## NiV2O4(SeO3)2 (space group P-1, no. 2)
the spin-polarised Bethe-Salpeter equation (on G0W0's levels from HSE06) results
lowest d-d exciton energy (BSE): 0.97 eV

## Na4Ni3Sb2O10 (space group C2/m, no. 12)
the spin-polarised Bethe-Salpeter equation (on G0W0's levels from HSE06) results
lowest d-d exciton energy (BSE): 0.84 eV